Simulation summary

LDA gives Sr₂BaO₃ (Immm, #71) (remark: doubtful) a directional harmonic mean hole mass ⟨1/m_h*⟩⁻¹ of 0.846 mₑ.